DFT results

Ca2LaHg3 in Cmmm, (010) surface by DFT (r2SCAN) (remark: on (010), N next to Ca, H to Ca, Hg and La) => energy of dissociatively adsorbed NH3 with adjacent fragments, using the r²SCAN functional -1.20 eV
SrGa2 in P6/mmm, (10-11) surface by DFT (r2SCAN) (remark: on (10−11), N next to Sr, H to Ga) => energy of dissociatively adsorbed NH3 with adjacent fragments, using the r²SCAN functional -0.53 eV
(212) Mo12NiSi3 surface in Pmmm, orthorhombic by DFT (r2SCAN) (remark: on (212), next to Mo and Ni) => energy of dissociatively adsorbed NH3 with adjacent fragments, using the r²SCAN functional -2.21 eV
(10-10) V3GaC2 surface in P6_3/mmc, hexagonal by DFT (r2SCAN) (remark: on (10−10), N next to V, H to Ga and V) => energy of dissociatively adsorbed NH3 with adjacent fragments, using the r²SCAN functional -0.71 eV
(10-10) Hf3V2Ge3 surface in P6_3/mcm, hexagonal by DFT (r2SCAN) (remark: on (10−10), N next to V, H to Hf and V) => energy of dissociatively adsorbed NH3 with adjacent fragments, using the r²SCAN functional -2.21 eV
(101) Ta6Cr3Co3C2 surface in Imm2, orthorhombic by DFT (r2SCAN) (remark: on the TaCo side of (101), next to Co and Ta) => energy of dissociatively adsorbed NH3 with adjacent fragments, using the r²SCAN functional -2.36 eV
SrNiAl4 in Cmcm, (010) surface by DFT (r2SCAN) (remark: on (010), next to Al and Sr) => energy of dissociatively adsorbed NH3 with adjacent fragments, using the r²SCAN functional -1.41 eV
(110) MnFeSn4 surface in I422, tetragonal by DFT (r2SCAN) (remark: on the first side of (110), next to Fe and Mn) => energy of dissociatively adsorbed NH3 with adjacent fragments, using the r²SCAN functional -0.15 eV